Computed values

crystal & space group & system & method & result \\
\hline
Nd4 O5 Se1 (01-12) surface & P-3m1, no. 164 & - & r2SCAN+rVV10 & γ_surf 0.94 J/m^2 \\
Pb6 Rb4 Sb10 Zn7 & R3c, no. 161 & temperature: 300 & r2SCAN meta-GGA & largest principal value of the r2SCAN BTE lattice thermal conductivity tensor at 300 K 0.57 W/mK; direction-averaged phonon thermal conductivity of the isotopically pure crystal at 300 K from the Boltzmann transport equation with r2SCAN 0.55 W/mK; four-phonon scattering rate of heat-carrying phonons normalized to their total rate at 300 K (Boltzmann equation, r2SCAN functional) 15.0 %; MFP below which phonons contribute 50% of κ_lat at 300 K (r²SCAN, BTE) 37.3 nm; phononic thermal conductivity κph parallel to the crystallographic a axis at 300 K from the BTE at the r2SCAN level 0.55 W/mK; κph(300 K) parallel to b from the Peierls–Boltzmann equation at the r²SCAN level 0.55 W/mK \\
Tl2Ag2Mo9Se11 & C2/c & - & HSE06 hybrid DFT & magnetic moment 0.00 μB/atom \\
Mg2HfZr3N6 & P3m1 & (10-14) surface & r2SCAN meta-GGA & γ_surf 1.87 J/m^2 \\
theta-aluminium oxide & - & - & G₀W₀@r2SCAN, with spin-orbit coupling where it matters, averaged at 300 K, over all directions & avg. mh* at the G0W0 level 2.72 mₑ \\
rocksalt yttrium monosulphide & - & spin-orbit: if heavy & r2SCAN meta-GGA & logarithmic average phonon frequency ω_log in r2SCAN, including any spin-orbit correction 14.6 meV; r2SCAN London penetration depth λL in the clean limit, including any SOC correction 37 nm; r2SCAN superconducting coherence length in the clean limit, including any spin-orbit correction 164 nm; spread of the SC gap Δ(k) over the FS (r2SCAN, incl. any SOC correction) 62 %; product λ⟨ω²⟩ of EPC constant and mean square phonon frequency in r2SCAN, with any SOC correction 235 meV² \\
Cd2 Ra1 Sb2 & Pnma, no. 62 & - & HSE06+D3 & calculated minimum vertical gap between the valence and conduction bands 0.68 eV; density 7.48 g/cm3; E_hull (compound itself excluded from the hull) -44 meV/atom \\
Hf1 Ir6 Lu1 Te4 & P-3m1, no. 164 & - & r2SCAN+D4 & calculated band gap 0.00 eV \\
Mg2Hg2Te3I2 & P-4m2 & - & r2SCAN+rVV10 & volume per atom 36.4 Å³/atom \\
barium zirconium trisilicate (BaZrSi3O9) & P-6c2, no. 188 & (11-20) surface plane & r2SCAN meta-GGA & γ_surf 1.45 J/m^2 \\
Co2Zn & I4/mmm & - & r2SCAN meta-GGA & largest atomic magnetic moment 1.91 μ_B; magnetization 1.18 T; absolute value of the spin polarization at EF 66 %; ferromagnetic stabilization energy relative to the lowest competing magnetic order 5 meV per magnetic atom \\
Mg1 Pd1 Sn1 & F-43m, no. 216 & - & r2SCAN meta-GGA & volume per atom 20.8 Å³/atom \\